First-principles data

formula  case  method  remark  most stable charge state over the full Si bandgap [e]
O-vacancy defect near the interface between SiO2 and Si(001)  0.2 Å from interface 2 into the Si, bonded to 2 Si atoms  HISS  one site in one model; shallow levels aren't counted  0.00